First-principles data

When NiCo2RuSi8 (space group P4/mmm, #123) (biaxially strained by +3% in the (001) plane, cell otherwise fixed) is calculated with HSE06, the mean density of states in a window of roughly ±0.4 eV centred on E_F is 0.287 states/eV per atom.

When BiInScO2 (space group I4mm, #107) (ε_biax = +2.4% in the (001) plane) is calculated with r2SCAN, the lattice parameter along the a axis is 3.821 angstrom, the unit cell dimension c is 12.95 angstrom, the density ρ is 7.041 g/cm3, the mean NN distance is 2.365 angstrom, the minimum first-shell distance around Bi is 3.374 angstrom and the strain perpendicular to the (001) plane is -1.417 %.

When Al4Cu2Pt (space group Cmmm, #65) is calculated with PBEsol, the mean atomic volume is 14.5 Å^3/atom.

When CuGePTe (space group R3m, #160) is calculated with r2SCAN, the density ρ is 5.295 g/cm3, the mean NN distance is 2.345 angstrom, the lattice parameter along the a axis is 4.014 angstrom, the unit cell dimension c is 19.88 angstrom and the mean bond length between the Te site and its 4 nearest neighbours is 2.528 angstrom.

We ran r2SCAN on zinc metatitanate (ZnTiO3) (space group Cmc21, #36) (remark: doubtful) and found that its m_e* is 2.23 mₑ.

When AuPtAl2Ba (space group I4mm, #107) is calculated with rVV10, the mean atomic volume is 23.2 Å^3/atom.

We ran PBEsol on K4OBrI (space group I4mm, #107) (remark: doubtful) and found that its hole effective mass (harmonic mean over directions) is 1.509 mₑ.

We ran WC on TaZrHf2N4 (space group P3m1, #156) (remark: doubtful: it includes the strain energy of another functional's geometry) and found that its formation enthalpy is -1.71 eV atom⁻¹.

We ran MEAM (force field) on L12 CoNi3 (biaxially strained by +2.4% in the (001) plane, cell otherwise fixed) and found that its strain-induced change in total energy is 15.82 meV/atom and its average in-plane stress (σ_xx + σ_yy)/2 (tensile > 0) is 9.059 GPa.

We ran HSE12 on La2NiO2 (space group I4/mmm) (remark: without LO-TO splitting) and found that its highest Γ-point phonon frequency is 313 cm-1.

We ran HSE06 on Ge7C (space group Pmm2, #25) and found that its isotropic shear modulus μ (Hill approximation) is 65.17 GPa, its Young's modulus (Voigt–Reuss–Hill average) is 156.1 GPa, its ν (Hill average) is 0.198, its empirically estimated Vickers hardness is 9.841 GPa, its longitudinal wave speed c_L in a polycrystal is 5.623 km/s and its shear sound speed (polycrystalline) is 3.452 km/s.

We ran PET-MAD-S 1.6 (machine-learned potential) on Pd5PtAg2 (space group Immm) and found that its formation enthalpy is -0.05 eV atom⁻¹.

When AlBN2 (space group R3m, #160) (external pressure of 6 GPa) is calculated with r2SCAN, the relative volume variation is -2.195 %.

When In4AsP3 (space group Pm-3m) is calculated with HSE06, the B_0 is 83 GPa.

When IrRbSe2 (space group R3m, #160) is calculated with SevenNet-l3i5 (machine-learned potential), the isotropic shear modulus μ (Hill approximation) is 23.82 GPa, the Young's modulus (Voigt–Reuss–Hill average) is 62.90 GPa, the C11 is 95.92 GPa, the C12 is 40.45 GPa, the C13 is 39.74 GPa and the C33 is 93.82 GPa.

When FrLuS2 (space group P63/mmc) is calculated with r2SCAN, the static dielectric constant is 12.0.

We ran SG4 on HfGaAl2 (space group P4/mmm) and found that its mean density of states in a window of roughly ±0.2 eV centred on E_F is 0.445 states/eV per atom, its isotropic shear modulus μ (Hill approximation) is 56.20 GPa, its Young's modulus (Voigt–Reuss–Hill average) is 143.9 GPa, its C11 is 177.7 GPa, its C12 is 86.16 GPa and its C13 is 75.94 GPa.

We ran HSE03 on Sn2AgTe3 (space group Immm, #71) (+2% [010] uniaxial strain) and found that its calculated E_gap is 0.00 eV.

When CuNiZrSi2 (space group I-4m2, #119) (-1.2% [100] uniaxial strain) is calculated with SevenNet-l3i5 (machine-learned potential), the lowest Γ-point phonon frequency excluding acoustic modes (imaginary reported as negative) is 137.2 cm-1.

We ran r2SCAN on scandium disilicide (ScSi2) (space group Cmcm, #63) and found that its formation enthalpy is -0.52 eV atom⁻¹.

We ran LDA (VWN) on Ta2Se3 (space group P21/m, #11) (ε_biax = +2.4% in the (100) plane) and found that its calculated E_gap is 0.00 eV.

When NaAsSe3 (space group C2/m, #12) is calculated with HSE06, the mean bond length between the As site and its 4 nearest neighbours is 2.349 angstrom.

We ran PET-OMat-S (machine-learned potential) on Zn3VNb2Ti6 (space group Cmmm, #65) (ε_biax = -1.2% in the (001) plane) and found that its mean atomic volume is 16.3 Å^3/atom.

We ran HSE06 on Ga4Si (space group I4/m) and found that its formation enthalpy is 0.22 eV atom⁻¹.